Calculated properties

FLuTe (space group #166) by r2SCAN meta-GGA => V/N 23.1 Å3/atom
BaCdIn3 (space group I4mm) by MS-B86bl => E_f -0.43 eV/atom
Cr3Ga2Mn (space group #99) by vdW-DF2 => V/N 13.1 Å3/atom
α-Bi2O3 (space group P21/c), +1.6% biaxial strain in the (001) plane by HSE06 hybrid DFT => calculated bandgap 3.39 eV; vs measured: unstrained Bi2O3 (α, monoclinic, P21/c): band gap = 2.8 eV